Relaxed structures from a DFT study of these cases:
- an N vacancy with added 2 H near the interface of Si3N4 on Si(001)
- an N vacancy near the interface of Si3N4 on Si(001)

They can include metastable forms and reference structures, such as a clean host or a free molecule. Learned potentials proposed many of the starting structures, and made any amorphous part.

A periodic cell (H20N71Si163, charge -1), relaxed in r2SCAN:
254
Lattice="11.5491 0 0 0 11.5491 0 0.5542 0.4135 28.1478" pbc="T T T"
N 6.855 3.488 0.035
N 11.402 5.016 0.068
Si 6.573 8.897 0.062
H 0.08 5.992 0.222
N 6.588 10.583 0.174
N 4.03 3.891 0.442
N 4.153 0.182 0.572
Si 9.719 0.439 0.811
Si 9.932 4.533 0.967
Si 9.731 8.438 0.991
Si 2.466 3.447 1.126
Si 5.625 3.765 1.206
Si 2.543 11.508 1.235
Si 2.804 7.718 1.328
Si 5.638 11.376 1.418
Si 5.197 7.812 1.559
Si 9.968 2.358 2.219
Si 2.115 5.655 2.333
Si 9.771 6.363 2.375
Si 5.867 5.782 2.504
Si 9.622 10.191 2.489
Si 5.979 1.892 2.575
Si 2.148 9.633 2.577
Si 2.259 1.802 2.697
Si 5.695 9.657 2.946
Si 8.024 2.162 3.719
Si 0.179 6.05 3.702
Si 0.196 2.148 3.79
Si 7.86 6.045 3.761
Si 0.086 9.886 3.772
Si 3.949 5.769 3.885
Si 7.808 9.849 3.954
Si 4.132 1.932 4.052
Si 3.817 9.737 4.226
Si 0.17 4.11 5.112
Si 7.912 4.081 5.112
Si 0.15 7.928 5.138
Si 0.149 0.23 5.197
Si 7.875 0.276 5.224
Si 7.834 7.886 5.234
Si 4.027 3.93 5.299
Si 3.927 7.701 5.316
Si 3.982 0.13 5.494
Si 9.809 4.073 6.514
Si 9.788 7.872 6.546
Si 9.789 0.195 6.6
Si 2.046 4.043 6.565
Si 6 4.048 6.555
Si 2 7.86 6.61
Si 5.909 7.854 6.592
Si 1.993 0.221 6.693
Si 5.991 0.203 6.681
Si 9.787 2.17 7.916
Si 9.788 5.969 7.93
Si 9.781 9.785 7.946
Si 2.018 2.174 7.993
Si 5.952 2.169 7.975
Si 2.029 5.951 7.954
Si 5.941 5.952 7.952
Si 2.043 9.784 7.971
Si 5.947 9.774 7.969
Si 3.988 2.189 9.3
Si 7.881 2.183 9.312
Si 11.66 2.18 9.349
Si 3.98 5.992 9.277
Si 7.86 5.98 9.302
Si 11.686 5.964 9.329
Si 3.992 9.804 9.301
Si 7.858 9.768 9.335
Si 11.691 9.77 9.346
Si 3.989 0.216 10.592
Si 7.858 0.218 10.594
Si 11.691 0.203 10.618
Si 3.969 4.117 10.678
Si 7.847 4.105 10.706
Si 11.68 4.1 10.734
Si 7.843 7.849 10.733
Si 11.704 7.848 10.742
Si 3.986 7.881 10.694
Si 5.92 0.259 11.921
Si 9.768 11.718 11.949
Si 2.075 0.247 11.955
Si 5.885 4.151 12.039
Si 2.073 4.128 12.084
Si 9.76 4.125 12.081
Si 9.77 7.819 12.095
Si 2.094 7.875 12.124
Si 5.887 7.872 12.095
Si 9.771 2.112 13.243
Si 2.095 2.157 13.339
Si 5.825 2.184 13.281
Si 9.768 9.802 13.322
Si 2.061 9.905 13.335
Si 5.954 9.905 13.283
Si 2.108 5.971 13.598
Si 5.858 5.979 13.575
Si 9.763 5.967 13.595
Si 7.802 2.095 14.468
Si 11.679 2.1 14.591
Si 4.034 10.067 14.593
Si 7.856 9.775 14.669
Si 11.666 9.849 14.681
Si 3.972 2.259 14.764
Si 7.785 5.94 14.953
Si 11.726 5.975 14.98
Si 3.989 5.957 15.116
Si 7.807 0.239 15.838
Si 11.576 0.242 15.995
Si 7.805 3.798 16.027
Si 4.07 8.243 15.981
Si 3.986 0.369 16.111
Si 11.683 3.857 16.121
Si 7.8 7.967 16.227
Si 11.774 8.047 16.197
Si 3.976 3.836 16.583
Si 9.603 0.777 17.22
Si 1.938 0.297 17.34
Si 9.715 3.251 17.252
Si 2.251 8.751 17.339
H 9.724 9.915 17.267
Si 6.036 0.26 17.353
Si 9.787 8.418 17.416
Si 5.87 8.628 17.451
Si 6.192 3.201 17.657
Si 1.788 3.361 17.76
N 6.078 10.242 18.11
N 2.012 10.319 18.194
N 1.614 1.676 18.427
N 6.378 1.575 18.471
N 2.55 7.561 18.547
H 11.507 6.639 18.738
N 9.69 4.086 18.844
N 6.633 4.483 18.8
N 5.482 7.687 18.839
N 1.258 4.51 19.012
H 5.837 10.224 19.098
N 3.858 5.309 19.292
Si 4.034 7.008 19.393
Si 1.049 7.376 19.411
Si 9.203 11.598 19.467
H 4.681 3.018 19.634
H 6.163 7.753 19.589
Si 8.118 4.204 19.666
Si 11.221 4.198 19.737
Si 10.093 8.682 19.745
Si 5.213 4.369 19.841
N 10.857 0.31 19.897
Si 0.748 1.275 19.928
N 11.834 8.888 19.863
Si 1.569 10.1 19.878
Si 7.237 1.222 20.134
Si 2.364 5.096 20.227
N 9.091 10.019 20.244
N 11.776 2.756 20.533
N 7.632 2.815 20.602
N 2.809 9.263 20.671
N 1.686 6.623 20.781
H 3.687 9.765 20.758
H 10.96 11.33 20.756
N 1.61 11.558 20.832
N 9.356 7.697 21.015
N 8.329 5.105 21.149
N 4.234 7.076 21.226
H 5.098 2.423 21.281
N 10.927 4.992 21.27
N 6.551 0.48 21.517
N 5.627 4.791 21.473
H 6.503 5.316 21.502
Si 2.743 7.811 21.528
Si 8.445 9.135 21.607
N 6.7 9.175 21.628
N 2.95 4.437 21.712
Si 9.612 6.116 21.716
H 6.183 8.309 21.777
Si 11.149 3.359 21.98
Si 8.237 3.589 21.995
Si 4.28 5.569 22.138
N 4.333 11.126 22.081
Si 4.86 1.344 22.211
N 9.676 2.676 22.35
Si 5.962 10.613 22.278
Si 2.68 11.556 22.27
N 3.066 1.649 22.364
H 11.598 8.794 22.566
Si 2.457 3.141 22.76
H 11.033 11.496 22.846
N 11.342 7.962 23.083
N 2.433 8.11 23.109
N 0.764 3.048 23.153
N 9.006 9.477 23.274
N 9.349 6.374 23.463
N 7.967 3.802 23.719
N 2.099 10.82 23.817
N 5.396 1.805 23.867
Si 9.071 2.395 23.913
N 4.272 5.876 23.85
Si 1.156 7.42 23.926
Si 9.859 8.041 23.874
N 10.891 11.483 23.851
N 8.25 0.915 23.975
N 1.41 5.78 24.049
N 6.283 10.695 24.054
H 4.462 7.904 24.214
Si 9.227 11.034 24.231
N 3.074 3.509 24.31
Si 2.697 9.252 24.336
H 0.627 5.248 24.411
Si 6.619 0.792 24.52
Si 8.412 5.3 24.493
Si 2.861 5.17 24.706
N 4.345 8.807 24.665
Si 11.985 2.744 24.787
Si 0.811 11.519 24.785
N 7.059 6.273 24.88
N 10.283 2.525 25.039
Si 4.44 2.71 25.005
Si 5.519 5.575 24.984
N 1.45 8.406 25.346
Si 5.62 9.723 25.287
N 1.275 1.485 25.524
N 10.136 8.347 25.6
N 5.234 4.064 25.737
N 11.96 4.086 25.859
N 8.845 10.782 25.921
N 9.118 4.856 26.031
Si 10.331 3.71 26.234
N 11.922 10.684 26.164
N 6.589 0.967 26.256
N 3.903 1.711 26.323
N 7.002 8.782 26.324
Si 11.7 9.005 26.28
Si 6.771 7.02 26.448
Si 8.849 9.166 26.393
N 2.831 5.296 26.452
N 5.201 6.446 26.542
N 4.772 10.548 26.5
Si 2.288 1.708 26.932
H 4.03 10.011 26.93
Si 5.022 0.609 26.996
Si 4.451 4.986 27.028
Si 1.419 4.566 27.122
Si 8.014 11.892 27.075
H 10.32 3.235 27.619
Si 8.581 5.038 27.691
N 7.772 6.529 27.712
Si 12.002 11.055 27.837
N 9.036 1.314 27.925
N 2.034 3.175 27.93
H 2.985 8.318 28.044
N 2.029 11.879 28.002
H 7.747 2.932 28.129
H 8.373 7.262 28.083
N 8.854 8.931 28.101
N 11.619 9.227 28.052

A periodic cell (H20N71Si163, charge -1), relaxed in r2SCAN:
254
Lattice="11.5491 0 0 0 11.5491 0 0.5542 0.4135 28.1478" pbc="T T T"
N 6.845 3.494 0.03
N 11.394 5.016 0.058
Si 6.572 8.905 0.07
H 0.071 5.991 0.212
N 6.58 10.591 0.17
N 4.023 3.891 0.444
N 4.153 0.187 0.577
Si 9.722 0.438 0.823
Si 9.93 4.528 0.967
Si 9.73 8.438 0.992
Si 2.457 3.452 1.132
Si 5.62 3.77 1.209
Si 2.542 11.509 1.243
Si 2.803 7.723 1.325
Si 5.638 11.382 1.426
Si 5.196 7.815 1.56
Si 9.969 2.359 2.225
Si 2.113 5.661 2.333
Si 9.768 6.361 2.372
Si 5.865 5.786 2.506
Si 9.621 10.188 2.492
Si 5.978 1.898 2.579
Si 2.149 9.634 2.58
Si 2.256 1.805 2.7
Si 5.696 9.659 2.948
Si 8.023 2.165 3.721
Si 0.177 6.053 3.7
Si 0.196 2.152 3.794
Si 7.858 6.046 3.762
Si 0.087 9.889 3.774
Si 3.947 5.772 3.886
Si 7.808 9.851 3.958
Si 4.13 1.935 4.054
Si 3.817 9.739 4.229
Si 0.17 4.115 5.113
Si 7.911 4.084 5.114
Si 0.15 7.931 5.137
Si 0.151 0.234 5.198
Si 7.875 0.279 5.224
Si 7.834 7.887 5.235
Si 4.025 3.933 5.3
Si 3.927 7.704 5.32
Si 3.983 0.133 5.496
Si 9.81 4.077 6.513
Si 9.79 7.875 6.544
Si 9.791 0.2 6.597
Si 2.045 4.048 6.567
Si 5.998 4.049 6.555
Si 1.999 7.863 6.612
Si 5.91 7.856 6.595
Si 1.994 0.224 6.694
Si 5.992 0.206 6.683
Si 9.789 2.173 7.913
Si 9.789 5.973 7.929
Si 9.787 9.789 7.938
Si 2.017 2.177 7.994
Si 5.953 2.17 7.977
Si 2.028 5.954 7.957
Si 5.94 5.951 7.952
Si 2.044 9.789 7.972
Si 5.951 9.778 7.971
Si 3.989 2.191 9.3
Si 7.885 2.184 9.311
Si 11.659 2.186 9.349
Si 3.98 5.993 9.279
Si 7.859 5.979 9.298
Si 11.684 5.967 9.33
Si 3.994 9.809 9.301
Si 7.87 9.773 9.328
Si 11.69 9.777 9.345
Si 3.99 0.22 10.595
Si 7.87 0.218 10.593
Si 11.688 0.209 10.619
Si 3.969 4.117 10.68
Si 7.854 4.106 10.704
Si 11.678 4.104 10.736
Si 3.986 7.886 10.692
Si 7.849 7.854 10.719
Si 11.703 7.855 10.739
Si 5.929 0.263 11.913
Si 9.773 0.178 11.962
Si 2.071 0.255 11.955
Si 5.893 4.153 12.032
Si 2.071 4.129 12.084
Si 9.761 4.122 12.091
Si 9.768 7.806 12.09
Si 2.091 7.877 12.12
Si 5.899 7.891 12.077
Si 9.784 2.117 13.271
Si 2.085 2.161 13.345
Si 5.834 2.183 13.272
Si 9.754 9.789 13.307
Si 2.048 9.909 13.328
Si 5.938 9.918 13.284
Si 5.882 6.002 13.539
Si 2.112 5.975 13.592
Si 9.792 5.963 13.607
Si 7.8 2.109 14.481
Si 11.687 2.119 14.634
Si 4.012 10.097 14.595
Si 3.981 2.288 14.74
Si 7.847 9.796 14.664
Si 11.647 9.811 14.664
Si 7.798 5.95 14.938
Si 11.752 5.91 15.008
Si 4.026 5.975 15.059
Si 7.786 0.25 15.854
Si 7.847 3.823 16.037
Si 4.074 8.252 15.953
Si 11.521 11.75 15.959
Si 3.925 0.409 16.109
Si 11.821 3.817 16.234
Si 7.804 7.983 16.211
Si 11.789 8.007 16.186
Si 3.985 3.9 16.503
Si 9.581 0.794 17.237
Si 9.764 3.272 17.245
Si 1.84 0.254 17.322
Si 5.975 0.288 17.325
Si 2.265 8.716 17.339
H 9.75 9.901 17.283
Si 9.801 8.4 17.398
Si 5.867 8.638 17.425
Si 6.176 3.277 17.61
Si 1.998 3.272 18.01
N 6.008 10.262 18.102
N 1.998 10.284 18.189
N 1.373 1.558 18.386
N 6.32 1.62 18.442
N 2.592 7.557 18.579
H 11.522 6.663 18.724
N 9.687 4.101 18.849
N 5.519 7.635 18.797
N 6.604 4.485 18.852
H 3.123 3.008 18.976
N 1.233 4.566 19.036
H 5.581 10.258 19.024
H 6.325 7.163 19.197
N 3.907 5.26 19.355
Si 4.07 6.958 19.391
Si 1.065 7.365 19.421
Si 9.116 11.575 19.476
Si 8.125 4.205 19.664
Si 11.227 4.22 19.733
Si 10.085 8.654 19.724
Si 0.631 1.247 19.915
N 11.825 8.878 19.876
Si 1.538 10.095 19.865
N 10.723 0.33 20.015
Si 5.245 4.321 19.971
Si 7.125 1.274 20.072
H 4.797 2.926 20.053
Si 2.366 5.089 20.239
N 9.045 9.972 20.201
N 11.769 2.761 20.52
N 7.623 2.814 20.605
H 3.707 9.694 20.583
N 2.784 9.307 20.705
N 1.69 6.627 20.802
N 1.543 11.556 20.828
H 6.254 8.814 20.86
H 10.831 11.333 20.86
N 9.359 7.686 21.021
N 8.338 5.101 21.15
N 4.235 7.093 21.218
N 10.935 4.992 21.292
N 6.221 0.635 21.449
Si 2.746 7.822 21.522
N 5.656 4.812 21.59
H 6.511 5.371 21.607
Si 8.459 9.127 21.605
N 2.962 4.465 21.742
Si 9.62 6.108 21.727
N 6.72 9.232 21.665
Si 11.161 3.355 21.969
Si 8.24 3.592 21.992
N 3.152 1.665 22.212
Si 4.281 5.614 22.165
Si 2.624 11.511 22.226
N 9.684 2.683 22.345
Si 5.912 10.594 22.32
N 4.261 11.007 22.279
Si 4.795 1.178 22.366
H 11.58 8.766 22.522
Si 2.488 3.146 22.731
H 11.023 11.503 22.851
N 0.798 2.987 23.125
N 11.335 7.964 23.087
N 2.429 8.135 23.102
N 8.991 9.476 23.268
N 9.342 6.371 23.473
N 7.968 3.795 23.721
N 2.049 10.855 23.805
N 8.24 0.922 23.934
N 5.382 1.809 23.884
Si 9.081 2.401 23.902
N 4.247 5.901 23.877
Si 1.159 7.436 23.922
Si 9.852 8.037 23.875
N 10.865 11.491 23.853
N 1.401 5.791 24.052
N 6.315 10.705 24.056
H 4.455 7.943 24.194
Si 9.211 11.033 24.221
N 3.078 3.494 24.296
Si 2.69 9.285 24.323
H 0.61 5.275 24.419
Si 6.638 0.803 24.54
Si 8.405 5.296 24.498
Si 2.848 5.168 24.704
N 4.335 8.831 24.674
Si 11.999 2.744 24.774
Si 0.776 11.531 24.796
N 7.053 6.269 24.89
N 10.293 2.524 25.026
Si 4.431 2.729 25.037
Si 5.506 5.594 24.993
N 1.446 8.432 25.338
Si 5.626 9.724 25.291
N 1.271 1.487 25.532
N 10.129 8.357 25.598
N 5.233 4.076 25.741
N 11.966 4.09 25.841
N 8.826 10.792 25.91
N 9.117 4.846 26.032
Si 10.338 3.708 26.227
N 11.898 10.696 26.173
N 6.595 0.991 26.262
N 3.9 1.72 26.336
N 6.998 8.786 26.319
Si 11.694 9.013 26.28
N 2.828 5.285 26.449
Si 8.841 9.175 26.391
Si 6.771 7.022 26.454
N 4.781 10.57 26.49
N 5.197 6.455 26.556
Si 2.279 1.707 26.945
H 4.033 10.035 26.913
Si 5.026 0.622 27.008
Si 4.447 4.995 27.038
Si 1.413 4.563 27.12
Si 8.018 11.898 27.084
H 10.342 3.228 27.609
Si 8.58 5.035 27.692
N 7.784 6.533 27.709
Si 11.998 11.054 27.849
N 9.046 1.315 27.925
N 2.023 3.174 27.934
H 2.988 8.328 28.04
N 2.03 11.874 28.003
H 7.735 2.938 28.128
H 8.381 7.265 28.087
N 8.852 8.945 28.097
N 11.619 9.224 28.053

A periodic cell (H20N71Si163, charge +3), relaxed in r2SCAN:
254
Lattice="11.5491 0 0 0 11.5491 0 0.5542 0.4135 28.1478" pbc="T T T"
N 6.87 3.472 0.035
N 11.428 4.97 0.064
Si 6.581 8.894 0.109
H 0.095 5.953 0.192
N 6.594 10.586 0.2
N 4.037 3.867 0.451
N 4.167 0.211 0.615
Si 9.739 0.402 0.821
Si 9.958 4.496 0.961
Si 9.736 8.416 0.994
Si 2.474 3.419 1.128
Si 5.639 3.754 1.207
Si 2.806 7.707 1.347
Si 2.553 11.508 1.26
Si 5.652 11.383 1.45
Si 5.202 7.8 1.589
Si 9.977 2.332 2.238
Si 2.123 5.641 2.353
Si 9.777 6.335 2.38
Si 5.877 5.764 2.519
Si 9.627 10.156 2.515
Si 5.996 1.897 2.603
Si 2.149 9.616 2.604
Si 2.26 1.8 2.729
Si 5.701 9.642 2.976
Si 8.038 2.156 3.739
Si 0.185 6.032 3.706
Si 0.202 2.141 3.809
Si 7.871 6.029 3.769
Si 0.086 9.88 3.787
Si 3.959 5.749 3.898
Si 7.809 9.85 3.977
Si 4.142 1.93 4.067
Si 3.813 9.741 4.247
Si 0.171 4.107 5.136
Si 7.921 4.075 5.133
Si 0.151 0.224 5.216
Si 7.886 0.276 5.244
Si 0.154 7.916 5.152
Si 7.846 7.871 5.246
Si 4.032 3.92 5.33
Si 3.948 7.68 5.329
Si 3.989 0.124 5.518
Si 9.816 4.07 6.531
Si 9.794 0.197 6.615
Si 2.05 4.045 6.584
Si 6.013 4.042 6.572
Si 2.007 7.869 6.613
Si 5.923 7.851 6.603
Si 9.793 7.873 6.558
Si 1.994 0.224 6.703
Si 6.001 0.203 6.694
Si 9.792 2.167 7.93
Si 9.792 5.967 7.943
Si 2.019 2.171 8.004
Si 5.957 2.16 7.992
Si 5.948 5.943 7.969
Si 2.042 5.954 7.968
Si 2.058 9.79 7.977
Si 5.958 9.772 7.976
Si 9.791 9.79 7.953
Si 3.989 2.188 9.301
Si 7.888 2.182 9.322
Si 3.991 5.998 9.291
Si 7.871 5.985 9.316
Si 11.687 5.981 9.339
Si 4.005 9.805 9.303
Si 7.869 9.77 9.337
Si 11.697 9.781 9.344
Si 11.661 2.188 9.356
Si 3.996 0.216 10.59
Si 7.868 0.213 10.598
Si 11.701 0.211 10.617
Si 3.972 4.107 10.678
Si 7.853 4.099 10.712
Si 11.692 4.106 10.736
Si 3.993 7.89 10.697
Si 7.852 7.86 10.736
Si 11.702 7.872 10.742
Si 2.081 0.252 11.949
Si 5.925 0.27 11.916
Si 5.889 4.144 12.036
Si 9.78 11.714 11.952
Si 2.082 4.138 12.088
Si 9.771 4.132 12.086
Si 2.09 7.888 12.11
Si 5.897 7.885 12.091
Si 9.771 7.851 12.11
Si 9.796 2.105 13.236
Si 2.12 2.159 13.332
Si 5.859 2.181 13.293
Si 2.032 9.908 13.321
Si 5.95 9.921 13.271
Si 9.752 9.827 13.363
Si 5.86 5.977 13.544
Si 2.107 5.999 13.581
Si 9.78 5.986 13.581
Si 7.842 2.09 14.494
Si 11.707 2.06 14.582
Si 4.01 10.09 14.551
Si 7.813 9.84 14.703
Si 11.669 9.825 14.715
Si 3.998 2.284 14.769
Si 7.788 5.952 14.906
Si 11.738 5.973 14.979
Si 3.992 6.029 15.08
Si 7.786 0.29 15.949
Si 7.911 3.831 16.006
Si 4.079 8.309 15.97
Si 11.598 11.771 16.02
Si 3.963 0.358 16.076
Si 11.716 3.83 16.078
Si 7.721 7.967 16.16
Si 11.787 8.021 16.241
Si 3.98 3.956 16.505
H 9.577 9.835 17.179
Si 9.641 0.712 17.304
Si 9.801 3.192 17.27
Si 9.697 8.342 17.328
Si 1.971 0.273 17.386
Si 5.925 0.346 17.406
Si 2.297 8.741 17.38
Si 6.169 3.443 17.514
Si 5.854 8.709 17.466
Si 1.825 3.349 17.702
N 5.997 10.321 18.176
N 2.067 10.292 18.255
N 6.029 1.819 18.42
N 1.672 1.676 18.465
N 2.719 7.53 18.551
N 6.817 4.667 18.735
N 5.614 7.604 18.78
N 9.84 4.037 18.875
N 1.359 4.554 18.92
H 11.56 7.201 18.945
H 6.419 7.016 18.969
H 6.644 10.276 18.971
N 4.014 5.265 19.297
Si 4.15 6.987 19.389
Si 9.911 11.133 19.414
N 11.121 9.882 19.457
Si 8.277 4.308 19.579
Si 1.336 7.371 19.577
Si 9.819 8.71 19.644
Si 11.379 4.271 19.762
Si 1.236 10.156 19.809
Si 5.446 4.542 19.882
Si 0.832 1.362 20.024
Si 5.811 2.373 20.097
N 10.707 0.869 20.165
H 10.164 1.719 20.194
Si 2.519 4.941 20.195
N 8.742 10.068 20.198
H 8.15 1.936 20.48
N 7.596 2.785 20.575
N 0.506 2.914 20.611
N 1.624 8.753 20.604
N 1.773 6.34 20.82
N 1.611 11.531 20.819
H 4.127 10.184 20.932
N 9.361 7.753 21.017
N 8.427 5.136 21.076
N 4.174 7.17 21.187
H 6.161 8.442 21.173
N 10.985 5.041 21.294
N 5.811 5.067 21.51
H 6.573 5.734 21.573
Si 2.601 7.731 21.56
H 7.058 0.462 21.722
N 3.176 4.288 21.674
Si 9.683 6.172 21.725
Si 8.372 9.146 21.66
N 6.08 11.744 21.736
N 6.66 8.971 21.887
N 4.002 10.26 21.944
Si 11.246 3.421 22.011
Si 8.274 3.707 21.991
Si 4.331 5.647 22.143
Si 5.065 1.555 22.183
Si 2.694 11.396 22.236
N 3.308 1.483 22.265
N 9.706 2.744 22.256
H 11.622 8.7 22.519
Si 5.691 10.262 22.516
Si 2.586 3.018 22.726
H 11.057 11.456 22.827
N 0.869 2.931 23.137
N 11.327 7.9 23.07
N 2.437 8.027 23.154
N 8.998 9.49 23.279
N 9.322 6.383 23.449
N 7.989 3.807 23.686
Si 9.079 2.364 23.827
N 2.129 10.788 23.826
N 10.917 11.461 23.837
N 8.229 0.865 23.864
N 5.497 1.884 23.856
N 4.279 5.854 23.857
Si 1.132 7.351 23.95
Si 9.849 8.042 23.878
N 1.409 5.703 24.029
N 6.096 10.643 24.175
Si 9.262 11.018 24.22
N 3.141 3.434 24.278
H 4.416 7.825 24.355
Si 2.674 9.185 24.366
Si 6.614 0.732 24.521
H 0.648 5.179 24.454
Si 8.414 5.306 24.501
Si 2.873 5.103 24.68
Si 12.017 2.686 24.777
N 4.295 8.742 24.777
Si 0.826 11.482 24.792
N 7.066 6.267 24.911
N 10.291 2.506 24.953
Si 4.498 2.706 25.044
Si 5.527 5.576 25.006
N 1.407 8.351 25.355
N 1.297 1.44 25.531
Si 5.552 9.641 25.454
N 10.111 8.342 25.6
N 11.966 4.026 25.848
N 5.262 4.062 25.76
N 8.825 10.778 25.897
N 9.129 4.831 26.013
Si 10.325 3.665 26.192
N 11.931 10.652 26.17
N 6.593 0.926 26.252
N 3.936 1.667 26.31
Si 11.68 8.976 26.294
N 2.839 5.236 26.422
N 6.981 8.764 26.376
Si 8.829 9.165 26.399
Si 6.779 6.996 26.489
N 5.201 6.437 26.568
N 4.739 10.5 26.648
Si 2.314 1.669 26.935
Si 5.037 0.581 27.038
Si 4.454 4.971 27.041
Si 1.43 4.516 27.112
H 3.984 10.013 27.112
Si 8.024 11.874 27.084
H 10.272 3.173 27.57
Si 8.606 5.01 27.687
N 7.806 6.506 27.728
Si 12.024 11.02 27.847
N 9.067 1.278 27.926
N 2.058 3.135 27.925
N 2.052 11.85 28.014
H 7.747 2.913 28.126
H 8.392 7.241 28.113
H 2.986 8.301 28.062
N 8.858 8.938 28.108
N 11.623 9.197 28.061
